* amorphous oxide with a metal composition of In:Ga:Zn = 4:2:3, nearest metal to an H on metal at an O vacancy holding one H (charge -1; with two electrons trapped on metals): r2SCAN ΔSCF (remark: not checked against measurements; a learned potential made the glass; without the cell's charged background, about 0.2 eV higher per unit of positive charge; most sites may ionize in a larger cell; most sites are probably less stable than at charge +1) avg. ΔBE(Zn 2p) (5 Zn sites, vs. mean Zn BE of the defect-free film) -0.14 eV, Zn 2p XPS binding-energy shift from the element's average in the defect-free film (lowest of 5 sites occupied by Zn) -0.34 eV, shift in Zn 2p core-electron binding energy (ΔCEBE) from the Zn average of the film without defects, maximum of 5 zinc sites 0.17 eV
* amorphous SiOCN with 11% H (modelled as Si40O40N18C10H14), reaction Si-N + NH3 → Si-NH2 + H-N of one molecule with one Si-N bond, lowest found in a search over such bonds: r2SCAN on r2SCAN+rVV10 geometries (remark: barely checked against measurements; the glass is a bond-switching model; probably about 0.2 eV too low, to judge by coupled cluster on molecules) relative TS energy ΔE_TS (w.r.t. the gas-phase reactant and guest-free glass) 0.60 eV
* gas-phase reaction [Zn(OiPr)2]2 → 2 Zn(OiPr)2: a collision-limit estimate on PBE0-D3(BJ) (remark: not checked against measurements) log₁₀ of the upper-bound high-pressure-limit rate coefficient in s⁻¹ at 200 °C 1.2, log₁₀ of the upper-bound high-pressure-limit rate coefficient in s⁻¹ at 300 °C 4.6, log₁₀ of the upper-bound high-pressure-limit rate coefficient in s⁻¹ at 400 °C 6.9
* diamond cubic Si in Fd-3m, Pt on Si's site next to interstitial Na, net spin 1 μB at charge +2 and 0 μB at charge +1: DFT-r2SCAN (remark: the spin is unsure; the pair isn't bound at some charges; one charge would lose its carrier to a band; the carrier changes its orbital on the way; from an extrapolated curve; such barriers missed their lab check, and real ones can be far lower) ΔE_b for hole capture, q = +1 (classical, from potential energy curves along the configuration coordinate) 0.10 eV
* free-standing SnO2 in the rutile structure (P42/mnm, (100) slab, thickness = 8 cation layers), bare: r2SCAN+rVV10 (remark: not checked against measurements; the k-mesh can miss a band edge) ionisation energy (mean of both faces) 8.41 eV, electron affinity referenced to the mean vacuum level of the two surfaces 6.42 eV, calculated band gap E_g (counting any surface states) 2.0 eV
* aqueous-phase [Al(HSO3)(OH)(H2O)4]+, octahedral, singlet, ligand bound by 1 O, protonated at O; ligand, in any protonation state: sulfite: ωB97M-V/SMD//B3LYP-D4 with no outer waters WBI between Al and the ligand's donor O 0.47, WBI(Al–OH) 0.51, lowest Al–OH2 Wiberg bond index 0.33, maximum Al–OH₂ Wiberg bond index 0.35
* an isolated pair of neutral Ni and Tl atoms, lowest electronic state found, classical scattering by the repulsive part of the potential, by centre-of-mass energy: scalar-relativistic ωB97M-V (remark: not checked against measurements) transport cross section at 100 eV 4.70 Å², transport cross section at 300 eV 2.99 Å², transport cross section at 1000 eV 1.68 Å², transport cross section at 3000 eV 0.935 Å²
* a-Si3N4 with 4.3 NH2/nm² and 4.3 NH/nm², reaction Mo(cht)(CO)3 → Mo(cht)(CO)2* + CO (Mo(cht)(CO)3 = tricarbonyl(cycloheptatriene)molybdenum) at a full inhibitor layer of butanal (bound by butanal → C4H8O*; 0.9 per nm²), 1.16 nm² cell: optB88-vdW//r2SCAN+rVV10 (remark: not checked against measurements; its edge-sharing tetrahedra may be unusually reactive; one patch of a glass that a learned potential made; the slab has a lower form) energy of the adsorbed products relative to the separated reactants -0.23 eV, reaction energy from the separated reactants to the separated products 0.07 eV